OFR2 gives substitutional tungsten on the scandium site (5-fold site) in monoclinic AlRu2Sc8 (Cm, No. 8) (1 out of 24) (remark: doubtful: it includes the strain energy of another functional's geometry) a ΔE_sub of 1.9 eV.

DFT (r2SCAN) gives Pd substituting for Ru in V2Ru (I4/mmm) (1 in 9) a ΔE_sub of 1.3 eV.

DFT (r2SCAN) gives substitutional indium on the aluminum site in tetragonal Al4GaRhSc (P4/mmm, No. 123) (1 out of 16) a ΔE_sub of 0.7 eV.

r²SCAN+SOC gives substitutional niobium on the hafnium site in hexagonal HfBe2 (P6/mmm, No. 191) (1 out of 12) (remark: doubtful: it includes the strain energy of another functional's geometry) a ΔE_sub of 0.0 eV.